DFT results

## V2PdCu (P4/mmm), neutral vacant vanadium site, 32-atom cell
r2SCAN results
density of states within about 0.4 eV of the Fermi level: 0.949 states/eV per atom

## MgPt2Al (I4/mmm), In-on-Mg substitution, 1 in 8
LDA results
density of states within about 0.4 eV of the Fermi level: 0.336 states/eV per atom

## BaPdGa (P63/mmc), neutral O interstitial defect, 24-atom cell
AM05 results
density of states within about 0.4 eV of the Fermi level: 0.689 states/eV per atom

## Cu3Au-type PdCu3, vanadium-on-Cu substitution, 1 in 24
r²SCAN+D3(BJ)-ATM results
density of states within about 0.4 eV of the Fermi level: 0.361 states/eV per atom
spin polarisation near the Fermi level: 17.09 %
net spin moment of the cell: 1.495 μB
largest spin moment on one atom: 1.520 μB

## Sn5Te6 (C2/m)
PBEsol results
density of states within about 0.4 eV of the Fermi level: 0.485 states/eV per atom
shear modulus (Hill average): 15.29 GPa
Young's modulus (Hill average): 40.09 GPa
Poisson's ratio (Hill average): 0.310
longitudinal speed of sound in a polycrystal: 2.928 km/s
transverse speed of sound in a polycrystal: 1.535 km/s

## Sc3Pd2Cu (P-3m1)
r2SCAN results
density of states within about 0.4 eV of the Fermi level: 0.660 states/eV per atom

## FeCu2Al4 (I4/mmm), Si-on-Al substitution, 1 in 20
r2SCAN results
density of states within about 0.4 eV of the Fermi level: 0.435 states/eV per atom

## IrCo14Ni (P4/mmm), neutral vacant Co site (site 5 of 5), 32-atom cell
GAM results
density of states within about 0.4 eV of the Fermi level: 1.105 states/eV per atom
spin polarisation near the Fermi level: -73.90 %
net spin moment of the cell: 51.05 μB
largest spin moment on one atom: 1.857 μB

## NaRhF6 (Fm-3m)
v2-sregTM results
remark: doubtful: the average over energy may be far from the value at the Fermi level itself, and can even change the other way
density of states within about 0.4 eV of the Fermi level: 0.512 states/eV per atom

## MoSi2-type Ti2Pd (I4/mmm), Ag-on-Ti substitution, 1 in 18
r2SCAN results
density of states within about 0.4 eV of the Fermi level: 0.824 states/eV per atom

## ScHf2Al9 (P4/mmm), Pb-on-Al substitution (site 4 of 4), 1 in 36
r2SCAN results
density of states within about 0.4 eV of the Fermi level: 0.368 states/eV per atom

## Ga6Al2N5P3 (Cm), Si-on-P substitution (site 3 of 3), 1 in 6
r2SCAN results
density of states within about 0.4 eV of the Fermi level: 0.061 states/eV per atom

## ScMnPd6 (P4/mmm), Cu-on-Mn substitution, 1 in 4
PBEsol results
density of states within about 0.4 eV of the Fermi level: 0.854 states/eV per atom
spin polarisation near the Fermi level: 2.44 %
net spin moment of the cell: 12.48 μB
largest spin moment on one atom: 3.849 μB

## V2AlC MAX phase (P63/mmc), Ge substituting for Al, 1 in 8
SOGGA results
density of states within about 0.4 eV of the Fermi level: 0.533 states/eV per atom

## HfRu3C (Pm-3m), neutral vacant Ru site, 40-atom cell
HSE06 results
density of states within about 0.4 eV of the Fermi level: 0.216 states/eV per atom

## TiPd2Zn3 (P4mm)
BLYP results
density of states within about 0.4 eV of the Fermi level: 0.579 states/eV per atom
spin polarisation near the Fermi level: 2.80 %
largest spin moment on one atom: 0.364 μB

## Au4AgCu2Sn5 (P3m1), neutral vacant Au site (site 2 of 4), 36-atom cell
PBEsol results
density of states within about 0.4 eV of the Fermi level: 0.389 states/eV per atom

## Zr2RuGa3 (P63/mmc)
r²SCAN+SOC results
density of states within about 0.4 eV of the Fermi level: 0.655 states/eV per atom

## BaSrCa2Cu (P2/m), K substituting for Ba, 1 in 6
HSE06 results
density of states within about 0.4 eV of the Fermi level: 0.836 states/eV per atom

## Hf3S4Te2 (P-3m1), neutral Te-on-Hf antisite (3-fold site), 36-atom cell
N12 results
density of states within about 0.4 eV of the Fermi level: 0.192 states/eV per atom

## TaNbCo4 (P-6m2), neutral Co antisite on the Nb site, 36-atom cell
r²SCAN+rVV10 results
density of states within about 0.4 eV of the Fermi level: 1.138 states/eV per atom
spin polarisation near the Fermi level: -21.82 %
net spin moment of the cell: 42.43 μB
largest spin moment on one atom: 1.753 μB

## V3B2 (P4/mbm), Zn-on-vanadium substitution (12-fold site), 1 in 18
LDA results
density of states within about 0.4 eV of the Fermi level: 0.430 states/eV per atom

## Ta2WMoN4 (P2/m), Hf-on-Ta substitution (site 2 of 2), 1 in 8
HSE06 results
density of states within about 0.4 eV of the Fermi level: 0.294 states/eV per atom

## SnSi7 (P21/m), Al substituting for Sn, 25% Al
GFN1-xTB (tight binding) results
density of states within about 0.4 eV of the Fermi level: 0.137 states/eV per atom